| Formula | Symmetry | Theory | Result |
|---|---|---|---|
| argyrodite-type Ag8TiS6 | - | HSE06 | computed direct band gap 1.53 eV; computed electronic band gap E_g with SOC included 1.48 eV |
| AgNi(SO4)2 | No. 2 | r2SCAN+U shifted to the HSE06 gap | computed offset of the absorption onset above the band gap 0.03 eV; direct-transition absorption onset at α = 10 × 10⁴ cm⁻¹ 1.33 eV; direct contribution to the absorption coefficient at 589 nm 27 per μm; limiting efficiency of a 0.5-micrometre-thick solar cell based on the direct absorption spectrum 32.1 % |
| V2P4S13 | No. 2 | r2SCAN+rVV10 | bandgap pressure coefficient α_P -54.3 meV/GPa; computed bandgap volume deformation potential α_V 0.83 eV; computed slope of the minimum direct gap vs. ln(V/V_0) 0.71 eV; d ln M/d ln V 0.07; hydrostatic bulk modulus 15.3 GPa |
| TiFe5Co6 | Cmmm | r2SCAN | intraband plasma frequency 4.30 eV; r.m.s. Fermi speed 4.49 ×10⁵ m/s; product of resistivity and mean free path 13.1 ×10⁻¹⁶ Ω m²; smallest principal plasma frequency 4.18 eV; maximum plasma frequency 4.51 eV; resistivity × MFP along the best axis 12.5 ×10⁻¹⁶ Ω m² |